We ran r2SCAN on a Zn atom (bonded to 4 O; 3.61 Å from the defect) at an O vacancy with one H 2.1 Å away (charge -1; as H on metal; the missing O was bonded to 1 Ga and 2 Zn; the metals nearest to the vacant site are Ga at 1.5 Å, Zn at 1.6 Å, Zn at 1.9 Å, Ga at 3.3 Å and Zn at 3.4 Å) in amorphous In-Ga-Zn oxide (In:Ga:Zn = 1:1:4) (remark: such values missed their lab check; a learned potential made the glass; it may ionize in a larger cell; metals trap two of the electrons, and in HSE06 such forms are almost never as stable as charge +1) and found that its quadrupole coupling C_Q of ⁶⁷Zn is 24.5 MHz and its field-gradient asymmetry η is 0.43.

We ran r2SCAN on HSE06 geometries on a Mg–Sc defect pair (Mg(Si)–Sc(Si)) in 4H-SiC (P6_3mc, #186) (4H polytype, charge 0, spin 3/2, on the hexagonal site of Si and the quasi-cubic site of Si, about Cs symmetry, nucleus: C with 3 Si at 1.85 to 1.86 Å and 1 Mg at 2.11 Å, 3.29 Å from the atom with the most spin, mean of 2 alike) (remark: the ground state is unsure; in a test radical the isotropic part was over 25% off the all-electron value) and found that its isotropic ¹³C hyperfine coupling a is 18.5 MHz and its axial ¹³C hyperfine coupling b (A∥ = a + 2b) is 12.0 MHz.

When the Cu-C pair (Cu on Co's site and interstitial C) in Co (Fm-3m, #225) (separated by 3.04 Å, 3 host atoms adjacent to both, 6 Co around C, 108-site supercell) is calculated with RPBE on rescaled r2SCAN geometries (remark: not checked against measurements), the binding energy (positive if they attract) is 0.048 eV.

We ran rev-vdW-DF2 on Ir(CH2CHCHCH2)Cp adsorbed on Ir(211) precovered with 7.7 NH per nm² (1.82 nm² cell) (remark: this method missed its lab check on clean surfaces) and found that its formation energy (against Ir(CH2CHCHCH2)Cp(g)) is -1.95 eV and its change in adsorption energy from the clean surface (positive if weaker) is 2.51 eV.

When an adlayer of CuCp on Al/Cu-terminated θ-CuAl2(101) (1.41 nm² cell) is calculated with rev-vdW-DF2 (remark: not checked against measurements), the mean formation energy per adsorbate (0.7 per nm², against Cu(s), CH4(g) and H2(g)) is 5.10 eV, the mean formation energy per adsorbate (1.4 per nm², against Cu(s), CH4(g) and H2(g)) is 5.16 eV, the mean formation energy per adsorbate (3.6 per nm², against Cu(s), CH4(g) and H2(g)) is 5.51 eV and the mean formation energy per adsorbate (4.3 per nm², against Cu(s), CH4(g) and H2(g)) is 5.66 eV.

When N-covered Ru(10-10) at a coverage of 1.1 N atoms/nm², starting from the clean surface (0.92 nm^2 surface supercell) is calculated with r2SCAN+rVV10 (remark: from a provisional projection; r2SCAN+rVV10's magnetism here may be an artefact), the mean ICOHP of the intact back bonds to Ru before the modification (surface Ru bonded to 1 N of the added atoms) is -1.61 eV and the mean ICOHP of the intact back bonds to Ru after the modification (surface Ru bonded to 1 N of the added atoms) is -1.39 eV.

We ran HISS on In on Al's site near the interface of Al2O3 on As-terminated In0.5Ga0.5As(001) (0.2 Å into the amorphous Al2O3 from interface 1, the upper As-terminated (001) face of In0.5Ga0.5As against Al2O3, at a site bonded to 1 As + 4 O) (remark: one site in one model; the glass itself may hold the carrier; includes a wider rearrangement of the stack; not converged with the cell's size; the same calculation in HSE06 missed its lab check) and found that its transition level above valence band of In0.5Ga0.5As (-1/-2) is 0.75 eV.

We ran rev-vdW-DF2 on the reaction Rh(CH2CHCH2)3* + O* → Rh(CH2CHCH2)2* + CH2CHCH2O* on Rh(111) precovered with 5.7 CO per nm² (cell cross-section 1.57 nm^2) (remark: this method missed its lab check on clean surfaces' barriers; an adsorbed state may be short-lived; the barrier may be too low, as DFT didn't follow the whole path; DFT didn't follow the whole path) and found that its activation barrier from the separately adsorbed reactants is 1.55 eV.